Q: What does BEEF-vdW on rev-vdW-DF2 geometries give for an ordered monolayer of the carboxylic acid C9H18O2 (R-COOH → RCOO* + ½ H2, R = octyl) on uncoated TiC(100) substrate (surface density 3.57 molecules per nm², 1 in each cell) (remark: this kind of calculation missed its lab check; such changes were mostly too negative)?
A: The work function change upon coating is -0.27 eV.

Task: estimate the rev-vdW-DF2 result for an ordered monolayer of the thiol C11H24S (R-SH → RS* + H*, R = undecyl, H* on a surface anion) on uncovered (110) surface of TiO$_2$ with the rutile structure (surface density 3.49 molecules per nm², 2 in each cell) (remark: this kind of calculation missed its lab check; sensitive to the slab's thickness; such changes were mostly too negative; protons moved, so the layer isn't quite the equation's product).
Answer: Φ$_{coated}$ − Φ$_{uncoated}$ (step in E$_{vac}$ at zero band bending) -1.22 eV

Task: estimate the r2SCAN+rVV10 on rev-vdW-DF2 geometries result for an ordered monolayer of the phosphonic acid C12H27O3P (R-PO(OH)2 → RPO3H* + H*, R = dodecyl, H* on a surface anion) on uncovered (110) surface of GeO$_2$ with the rutile structure (surface density 4.2 molecules per nm², 3 in each cell) (remark: this kind of calculation missed its lab check; sensitive to the slab's thickness; such changes were mostly too negative; not every molecule is bonded to the surface; a proton has passed between the heads, so the equation gives their average form).
Answer: Φ$_{coated}$ − Φ$_{uncoated}$ (step in E$_{vac}$ at zero band bending) -2.08 eV

Q: What does BEEF-vdW on rev-vdW-DF2 geometries give for an ordered monolayer of the silanetriol C6H8O3Si (O-H* + R-Si(OH)3 → O-Si(OH)2R* + H2O, R = phenyl) on hydroxylated α-phase Al$_2$O$_3$ (1-102) bearing 4.1/nm² terminal OH and 4.1/nm² bridging OH (surface density 4.11 molecules per nm², 2 in each cell) (remark: this kind of calculation missed its lab check; such changes were mostly too negative; the silanes aren't cross-linked; protons moved, so the layer isn't quite the equation's product)?
A: The Φ$_{coated}$ − Φ$_{uncoated}$ (step in E$_{vac}$ at zero band bending) is -0.12 eV.

Task: estimate the rev-vdW-DF2 result for an ordered monolayer of C6H6O (R-OH → RO* + ½ H2, R = phenyl) on bare Rh(111) surface (surface density 4.02 molecules per nm², 2 in each cell) (remark: this kind of calculation missed its lab check; such changes were mostly too negative; a ring has leant over, and binds through its carbons).
Answer: work function change upon coating -0.91 eV

Q: What does optB88-vdW on rev-vdW-DF2 geometries give for an ordered monolayer of the amine C10H6F17N (R-NH2 → RNH2*, R = 1H,1H,2H,2H-perfluorodecyl) on uncoated wurtzite-phase ZnO (10-10) (surface density 2.98 molecules per nm², 1 in each cell) (remark: this kind of calculation missed its lab check; such changes were mostly too negative)?
A: The Φ$_{coated}$ − Φ$_{uncoated}$ (step in E$_{vac}$ at zero band bending) is -0.81 eV.

Q: What does rev-vdW-DF2 give for an ordered monolayer of the alcohol C8H18O (R-OH → RO* + ½ H2, R = octyl) on uncoated TiN(100) substrate (surface density 3.2 molecules per nm², 2 in each cell) (remark: this kind of calculation missed its lab check; such changes were mostly too negative)?
A: The work function change upon coating is 0.32 eV.

Task: estimate the rev-vdW-DF2 result for an ordered monolayer of the carboxylic acid C9H18O2 (R-COOH → RCOO* + H*, R = octyl, H* on a surface anion) on bare RuO2(110) (5.1 molecules per nm², 2 per cell) (remark: this kind of calculation missed its lab check; r2SCAN+rVV10's magnetism here may be an artefact; such changes were mostly too negative; not every molecule is bonded to the surface; protons moved, so the layer isn't quite the equation's product; without spin, though the layer may be magnetic).
Answer: work function change upon coating -1.30 eV

Task: estimate the r2SCAN+rVV10 on rev-vdW-DF2 geometries result for an ordered monolayer of the alkene C6H12 (Ge-H* + R-CH=CH2 → Ge-CH2CH2R*, R = butyl) on H-terminated Ge(111) (one H per surface Ge atom) (surface density 4.81 molecules per nm², 2 in each cell) (remark: this kind of calculation missed its lab check; such changes were mostly too negative).
Answer: Φ$_{coated}$ − Φ$_{uncoated}$ (step in E$_{vac}$ at zero band bending) -0.87 eV

Q: What does BEEF-vdW on rev-vdW-DF2 geometries give for an ordered monolayer of the alkyne C10H18 (R-C≡CH → RCC* + ½ H2, R = octyl) on bare Ag(111) surface (surface density 4.63 molecules per nm², 1 in each cell) (remark: this kind of calculation missed its lab check; such changes were mostly too negative)?
A: The work function change upon coating is -1.41 eV.

Q: What does BEEF-vdW on rev-vdW-DF2 geometries give for an ordered monolayer of the thiol C8H18S (R-SH → RS* + ½ H2, R = octyl) on adsorbate-free β-phase Mo$_2$N(001) (surface density 5.54 molecules per nm², 1 in each cell) (remark: this kind of calculation missed its lab check; r2SCAN+rVV10's magnetism here may be an artefact; such changes were mostly too negative)?
A: The work function change upon coating is -1.17 eV.

Q: What does optB88-vdW on rev-vdW-DF2 geometries give for an ordered monolayer of the alkyne C8H6 (R-C≡CH → RCC* + ½ H2, R = phenyl) on bare Al(111) (4.84 molecules per nm², 2 per cell) (remark: this kind of calculation missed its lab check; such changes were mostly too negative; noisy by about 0.05 eV; a thicker slab binds a little more weakly)?
A: The work function change upon coating is -1.00 eV.

Task: estimate the r2SCAN+rVV10 on rev-vdW-DF2 geometries result for an ordered monolayer of the sulfonic acid C4H10O3S (R-SO3H → RSO3* + H*, R = butyl, H* on a surface anion) on uncoated GaN(10-10) substrate (surface density 2.43 molecules per nm², 2 in each cell) (remark: this kind of calculation missed its lab check; such changes were mostly too negative).
Answer: Φ$_{coated}$ − Φ$_{uncoated}$ (step in E$_{vac}$ at zero band bending) -0.21 eV

Task: estimate the optB88-vdW on rev-vdW-DF2 geometries result for an ordered monolayer of the thiol C7H8S (R-SH → RS* + ½ H2, R = benzyl) on bare Ta(110) surface (surface density 5.21 molecules per nm², 2 in each cell) (remark: this kind of calculation missed its lab check; such changes were mostly too negative; noisy by about 0.05 eV).
Answer: work function change upon coating -2.09 eV

Task: estimate the rev-vdW-DF2 result for an ordered monolayer of the phosphonic acid C6H6F9O3P (R-PO(OH)2 → RPO3H* + ½ H2, R = 1H,1H,2H,2H-perfluorohexyl) on bare Au(111) surface (surface density 3.43 molecules per nm², 1 in each cell) (remark: this kind of calculation missed its lab check; such changes were mostly too negative; without the herringbone reconstruction).
Answer: work function change upon coating 0.77 eV

Q: What does rev-vdW-DF2 give for an ordered monolayer of the amine C12H27N (R-NH2 → RNH2*, R = dodecyl) on uncoated ZrN(100) substrate (surface density 3.18 molecules per nm², 1 in each cell) (remark: this kind of calculation missed its lab check; such changes were mostly too negative; its size may be too small, as electrons can leak through the layer)?
A: The work function change upon coating is -1.12 eV.

Q: What does r2SCAN+rVV10 on rev-vdW-DF2 geometries give for an ordered monolayer of the phosphonic acid C12H27O3P (R-PO(OH)2 → RPO3H* + ½ H2, R = dodecyl) on bare Pt(111) (3.75 molecules per nm², 1 per cell) (remark: this kind of calculation missed its lab check; such changes were mostly too negative)?
A: The work function change upon coating is -1.77 eV.

Q: What does BEEF-vdW on rev-vdW-DF2 geometries give for an ordered monolayer of the alcohol C4H10O (R-OH → RO* + H*, R = butyl, H* on a surface anion) on bare monoclinic ZrO2(001) (3.73 molecules per nm², 1 per cell) (remark: this kind of calculation missed its lab check; such changes were mostly too negative; the surface may rebuild to a lower form)?
A: The Φ$_{coated}$ − Φ$_{uncoated}$ (step in E$_{vac}$ at zero band bending) is -1.23 eV.

Task: estimate the r2SCAN+rVV10 on rev-vdW-DF2 geometries result for an ordered monolayer of the phosphonic acid C10H6F17O3P (R-PO(OH)2 → RPO3H* + H*, R = 1H,1H,2H,2H-perfluorodecyl, H* on a surface anion) on adsorbate-free β-phase Ga$_2$O$_3$(010) (surface density 1.46 molecules per nm², 1 in each cell) (remark: this kind of calculation missed its lab check; such changes were mostly too negative; protons moved, so the layer isn't quite the equation's product).
Answer: Φ$_{coated}$ − Φ$_{uncoated}$ (step in E$_{vac}$ at zero band bending) -0.29 eV

Task: estimate the optB88-vdW on rev-vdW-DF2 geometries result for an ordered monolayer of the phosphonic acid C6H2F5O3P (R-PO(OH)2 → RPO3H* + H*, R = pentafluorophenyl, H* on a surface anion) on bare rutile SnO2(110) (2.33 molecules per nm², 1 per cell) (remark: this kind of calculation missed its lab check; sensitive to the slab's thickness; such changes were mostly too negative; protons moved, so the layer isn't quite the equation's product).
Answer: Φ$_{coated}$ − Φ$_{uncoated}$ (step in E$_{vac}$ at zero band bending) -0.01 eV

Task: estimate the optB88-vdW on rev-vdW-DF2 geometries result for an ordered monolayer of the amine C12H27N (R-NH2 → RNH2*, R = dodecyl) on uncoated AlN(10-10) substrate (surface density 2.59 molecules per nm², 2 in each cell) (remark: this kind of calculation missed its lab check; such changes were mostly too negative; protons moved, so the layer isn't quite the equation's product).
Answer: Φ$_{coated}$ − Φ$_{uncoated}$ (step in E$_{vac}$ at zero band bending) -0.94 eV

Q: What does r2SCAN+rVV10 on rev-vdW-DF2 geometries give for an ordered monolayer of the phosphonic acid C10H6F17O3P (R-PO(OH)2 → RPO3H* + H*, R = 1H,1H,2H,2H-perfluorodecyl, H* on a surface anion) on bare tetragonal SrTiO3(001), SrO-ended (2.2 molecules per nm², 2 per cell) (remark: this kind of calculation missed its lab check; such changes were mostly too negative; protons moved, so the layer isn't quite the equation's product; includes a rearrangement of the surface)?
A: The Φ$_{coated}$ − Φ$_{uncoated}$ (step in E$_{vac}$ at zero band bending) is 2.57 eV.

Q: What does r2SCAN+rVV10 on rev-vdW-DF2 geometries give for an ordered monolayer of the carboxylic acid C5H10O2 (R-COOH → RCOO* + ½ H2, R = butyl) on uncoated RuAl(110) substrate (surface density 3.99 molecules per nm², 1 in each cell) (remark: this kind of calculation missed its lab check; r2SCAN+rVV10's magnetism here may be an artefact; such changes were mostly too negative)?
A: The work function change upon coating is -1.11 eV.

Task: estimate the optB88-vdW on rev-vdW-DF2 geometries result for an ordered monolayer of the amine C4H11N (R-NH2 → RNH2*, R = butyl) on uncoated NiAl(110) substrate (surface density 3.46 molecules per nm², 2 in each cell) (remark: this kind of calculation missed its lab check; such changes were mostly too negative; noisy by about 0.05 eV).
Answer: work function change upon coating -2.46 eV

Task: estimate the BEEF-vdW on rev-vdW-DF2 geometries result for an ordered monolayer of the amine C10H6F17N (R-NH2 → RNH2*, R = 1H,1H,2H,2H-perfluorodecyl) on bare Ni(111) surface (surface density 3.21 molecules per nm², 1 in each cell) (remark: this kind of calculation missed its lab check; such changes were mostly too negative).
Answer: work function change upon coating -1.32 eV

Q: What does rev-vdW-DF2 give for an ordered monolayer of the carboxylic acid C11H5F17O2 (R-COOH → RCOO* + ½ H2, R = 1H,1H,2H,2H-perfluorodecyl) on bare Cu(110) surface (surface density 3.72 molecules per nm², 2 in each cell) (remark: this kind of calculation missed its lab check; such changes were mostly too negative; a thicker slab binds a little more weakly)?
A: The work function change upon coating is 1.38 eV.

Q: What does optB88-vdW on rev-vdW-DF2 geometries give for an ordered monolayer of the carboxylic acid C12H25NO2 (R-COOH → RCOO* + H*, R = 11-aminoundecyl, H* on a surface anion) on bare monoclinic HfO2(-111) (2.29 molecules per nm², 1 per cell) (remark: this kind of calculation missed its lab check; such changes were mostly too negative)?
A: The Φ$_{coated}$ − Φ$_{uncoated}$ (step in E$_{vac}$ at zero band bending) is -2.02 eV.

Q: What does BEEF-vdW on rev-vdW-DF2 geometries give for an ordered monolayer of the alcohol C18H38O (R-OH → RO* + H*, R = octadecyl, H* on a surface anion) on bare MgO(100) (3.79 molecules per nm², 1 per cell) (remark: this kind of calculation missed its lab check; such changes were mostly too negative; protons moved, so the layer isn't quite the equation's product)?
A: The Φ$_{coated}$ − Φ$_{uncoated}$ (step in E$_{vac}$ at zero band bending) is -0.48 eV.